Task: estimate the rev-vdW-DF2 result for CHCCHCC on the Al/Ni-terminated (110) surface of NiAl.
Answer: shortest bond from adsorbate C to surface Ni 1.89 Å, shortest bond from adsorbate C to surface Al 2.04 Å, longest C-C bond length within the adsorbate 1.42 Å and C-H bond length within the adsorbate 1.10 Å

Task: estimate the rev-vdW-DF2 result for the CH3N(C)CH2CCH/Ni(111) adsorption system.
Answer: shortest bond from adsorbate C to surface Ni 1.84 Å, longest C-N bond length within the adsorbate 1.47 Å and longest C-C bond length within the adsorbate 1.52 Å

Task: estimate the rev-vdW-DF2 result for CH3CCH2 on Ni-terminated δ-Ni2Si(100), indexed with b < a < c.
Answer: shortest bond from adsorbate C to surface Ni 2.08 Å, shortest bond from adsorbate C to surface Si 1.91 Å, longest C-H bond length within the adsorbate 1.10 Å and longest C-C bond length within the adsorbate 1.51 Å